DFT results

Crystal	Symmetry	System	Functional	Surface formation energy [J/m2]
(110)-oriented fcc RuH surface	-	5.6 Å film	r2SCAN meta-GGA	2.3
Ta5Ru3	P4/mmm	(110) surface, 11.2 Å film	r2SCAN meta-GGA	2.5